Computed values

At the r2SCAN level, a neutral Pt antisite on the Bi site in hexagonal Bi2 Pt1 Sr6 in P6̄2m (27-atom cell) shows a mean density of states in a window of roughly ±0.4 eV centred on EF of 0.555 states/eV per atom.
At the r2SCAN level, monoclinic Hg1 Pb1 Se6 Sn4 in C2/m shows a mass per unit volume of 6.951 g/cm^3, a mean NN distance of 2.968 Å, an a-axis length of 7.322 Å, a b lattice parameter of 12.76 Å, a c-axis length of 7.345 Å and a lattice parameter β (conventional cell) of 109.3 deg.
According to r2SCAN+D3(BJ), a neutral vacancy on the N sublattice in tetragonal In1 N1 Sc2 V1 in P4/mmm (30-atom cell) has a mean density of states in a window of roughly ±0.4 eV centred on EF of 0.524 states/eV per atom, an electron spin polarization in an energy window around EF of 11.67 %, a total magnetic moment per cell of 15.74 μB and a max. atomic spin moment ms of 2.056 μB.
According to PBEsol, trigonal In3 Pt2 in P3̄m1 has a mean density of states in a window of roughly ±0.4 eV centred on EF of 0.252 states/eV per atom.
According to PBEsol, an orthorhombic Ga3 Mn2 Ti1(100) slab in Cmmm (7.6 Å film) (remark: doubtful) has a vacuum work function of 4.4 eV.
According to r2SCAN+SOC, an Ag atom occupying an Ir lattice site in monoclinic Ca2 Ir1 La2 in P2/m (1 in 6) has a mean density of states in a window of roughly ±0.4 eV centred on EF of 1.012 states/eV per atom.
According to r2SCAN, an orthorhombic Au1 Pd4(001) slab in Immm (20.8 Å film) has a mean NN distance of 2.736 Å, a film thickness t from the outermost nuclear positions of 19.47 Å and a min. internuclear distance of 2.703 Å.
At the HISS level, ScTi7In2C4P2 in Cm (close pair) shows a mean density of states in a window of roughly ±0.4 eV centred on EF of 0.355 states/eV per atom.
At the PET-OMat-S (machine-learned potential) level, monoclinic Ag4 Au1 In1 in C2/m shows a lowest q = 0 optical phonon frequency ν_opt (minus sign if imaginary) of 59.52 cm⁻¹.
According to LAK, V substituting for Si in 3C-SiC in F-43m (3.7% V) has a total magnetic moment per cell of 1 μB and a max. atomic spin moment ms of 0.999 μB.
At the LDA level, orthorhombic Ba2 Ga1 Pt3 in Pmm2 shows a mean density of states in a window of roughly ±0.4 eV centred on EF of 0.513 states/eV per atom.
At the HSE06 level, orthorhombic Pb4 Se2 Sn1 Te3 in Imm2 shows an a-axis length of 4.478 Å, a b lattice parameter of 6.384 Å and a c-axis length of 22.48 Å.
At the r2SCAN+rVV10 level, triclinic Hg6 S5 Se3 Te1 Zn3 in P1 (middle pair) (remark: doubtful: the reference from which the result counts may be unsound) shows a pair interaction energy E_int (negative values indicate attraction) of -0.046 eV.
At the r2SCAN+rVV10 level, the (100) surface of NiCu2Al in I-4m2 (5.4 Å film) shows a vacuum work function of 4.6 eV.
At the PBEsol level, tetragonal Ga1 Nb1 Zr1 in P4/nmm shows a cell volume per atom of 18 Å³ per atom.
According to HSE06, VCr8 in I4/mmm has a mean density of states in a window of roughly ±0.2 eV centred on EF of 0.390 states/eV per atom.
At the HSE06 level, an orthorhombic Co2 Mn1(010) slab in Cmcm (6.3 Å film) shows a mean density of states in a window of roughly ±0.2 eV centred on EF of 0.235 states/eV per atom, an electron spin polarization in an energy window around EF of -10.01 % and a max. atomic spin moment ms of 3.753 μB.
According to HSEsol, a Se atom occupying a N lattice site in tetragonal B2 Ca1 Co2 N1 in I4/mmm (1 in 5) (remark: doubtful: the cell isn't fully relaxed) has a mean density of states in a window of roughly ±0.4 eV centred on EF of 0.187 states/eV per atom, an electron spin polarization in an energy window around EF of -16.62 %, a total magnetic moment per cell of 2.185 μB and a max. atomic spin moment ms of 1.292 μB.
According to LDA, a Br atom occupying a S lattice site in 2H-niobium disulfide in P6₃/mmc (25% Br) has a mean density of states in a window of roughly ±0.4 eV centred on EF of 0.445 states/eV per atom.
According to HSE06, Mg2CdHgSe4 in Cm has an a-axis length of 7.434 Å, a b lattice parameter of 4.293 Å, a c-axis length of 14.15 Å, a mass per unit volume of 5.063 g/cm^3, a mean NN distance of 2.603 Å and a mean Cd–neighbor distance (4 nearest neighbors) of 2.652 Å.
According to r2SCAN, a substitutional As atom in bcc niobium (3.12% As) has an a-axis length of 3.295 Å, an average distance from the dopant site to its 8 nearest neighbors of 2.844 Å and a ΔV_atom/V_atom of -0.609 %.
At the MACE-MPA-0 (machine-learned potential) level, rhombohedral Ag1 Ba1 Zn2 in R3̄m shows a lowest q = 0 optical phonon frequency ν_opt (minus sign if imaginary) of 33.82 cm⁻¹.
According to r2SCAN, a hexagonal Pd1 Sc1 Y1(101̄0) slab in P6̄2m (12.2 Å film) has an E_surf of 1.3 J/m2.
According to r2SCAN, a hexagonal Rh3 Ta1(0001) slab in P6₃/mmc (8.8 Å film) has a computed band gap Eg of 0.0 eV.
According to PBEsol, an In atom occupying a Ge lattice site in monoclinic As2 Ba2 Ge1 in P2₁/c (1 in 8) has a substitution energy of 0.6 eV.
At the HSE06 level, a neutral vacancy on the Ba sublattice (12-fold site) in tetragonal Ba3 O7 Rh2 in I4/mmm (24-atom cell, from the pure elements) (remark: doubtful: it includes the strain energy of another functional's geometry) shows a formation enthalpy of 7.9 eV.
At the r2SCAN level, rhombohedral Ba3 La3 O9 Y1 in R3 shows an electron effective mass m* of 0.59 m_e.
At the rMS-RPBEl level, a neutral Co vacancy in Y2Co2Zn in P4/mbm (30-atom cell) shows a mean density of states in a window of roughly ±0.4 eV centred on EF of 0.796 states/eV per atom, an electron spin polarization in an energy window around EF of -19.27 %, a total magnetic moment per cell of 6.795 μB and a max. atomic spin moment ms of 0.931 μB.
According to LDA, a neutral Li interstitial in hexagonal cesium hydride in P6̄m2 (36-atom cell, Cs-rich) (remark: doubtful: it includes the strain energy of another functional's geometry) has a formation enthalpy of 0.6 eV.
According to PBEsol, a Fe atom occupying a vanadium lattice site in tetragonal Mg1 O4 V2 in I4₁/amd (1 in 8) has a mean density of states in a window of roughly ±0.4 eV centred on EF of 0.633 states/eV per atom, an electron spin polarization in an energy window around EF of -6.73 %, a total magnetic moment per cell of 2.485 μB and a max. atomic spin moment ms of 3.468 μB.
According to HSE06, In4S3Se3 in C2 has a computed band gap Eg of 0.7 eV.
At the LDA level, a Mo atom occupying a Mg lattice site (4-fold site) in hexagonal magnesium boron nitride in P6₃/mmc (1 in 24) shows a total magnetic moment per cell of 2 μB and a max. atomic spin moment ms of 1.350 μB.